| crystal | system | theory | remark | result |
|---|---|---|---|---|
| Si/a-Ta₀.₇La₀.₃O₂.₂ interface | - | r2SCAN with hybrid band edges | a learned potential made the glass; this method failed its lab check | conduction band discontinuity (Ta₀.₇La₀.₃O₂.₂ relative to Si) 1.261 eV; valence band discontinuity (hole barrier) 3.346 eV |
| trigonal Ta₂C (0001)/tetragonal ZnSnP₂ (101) Schottky contact | - | r2SCAN+rVV10 with HSE06 band edges | this method failed a lab check: a barrier's change between two metals on one substrate | n-SBH 1.08 eV; p-SBH 0.64 eV |
| tin replacing germanium or silicon at the interface of NiSi₀.₅Ge₀.₅(010) on Si₀.₅Ge₀.₅(001) | 1.62×10¹⁴ cm⁻² | HSE06 | an idealized interface; the same calculation in r2SCAN failed its lab check | electron barrier height 0.69 eV; hole barrier height 0.23 eV |
| Cc Ga2Se3(010) on F-43m GaN(110) | - | r2SCAN+rVV10 | - | work of separation 0.86 J/m2; minimum distance across the interface d_min 1.92 angstrom; dipole potential step across the interface -0.22 eV |
| cubic SrHg (110)/monoclinic Cu₂SnS₃ (010) Schottky contact | - | r2SCAN+rVV10 with HSE06 band edges | this method failed a lab check: a barrier's change between two metals on one substrate | n-SBH -0.31 eV; p-SBH 0.91 eV |
| Ag on Ga2AsP(001) | - | r2SCAN | - | interface energy per unit area 0.95 J/m2 |
| film of Au (111) on CrB-structured NbB (010) | - | r2SCAN+rVV10 | - | work of separation 3.52 J/m2; metal–substrate work of adhesion Wa (not exceeding 2σ_metal) 2.45 J/m2; angle of contact 0 deg; vertical distance across the interface 2.34 angstrom |
| tetragonal CdSnP₂ (110)/tetragonal InGaAs₂ (112) [zincblende (110)] interface, fit 2 | - | r2SCAN+rVV10 with dielectric-dependent hybrid r2SCAN band edges | not checked against measurements | valence-band edge of CdSnP₂ above that of InGaAs₂ -0.42 eV; conduction-band edge of CdSnP₂ above that of InGaAs₂ 0.28 eV |
| BaTiO3/YInO3 on PrScO3(001) | - | a dielectric-dependent hybrid+SOC | - | valence-band edge of BaTiO₃ above that of YInO₃ 0.314 eV; computed bandgap of BaTiO₃ 3.127 eV; computed bandgap of YInO₃ 4.770 eV |
| Ca₂In on a Ge (001) substrate | - | r2SCAN | - | interface energy per unit area -0.50 J/m2 |
| cubic BaO (100) covered by orthorhombic Cu₃Sn (001) | - | r2SCAN+rVV10 | this method failed a lab check: work of separation | work of separation 0.67 J/m2 |
| face-centered cubic Au (100) covered by cubic ScSb (100) | - | r2SCAN+rVV10 | - | work of separation 1.86 J/m2; minimum distance across the interface d_min 2.95 angstrom; work function difference (ScSb minus Au) -0.87 eV |